GeC [R3m, rhombohedral] by DFT-PBEsol => lattice constant a 3.223 Å, lattice constant c 39.59 Å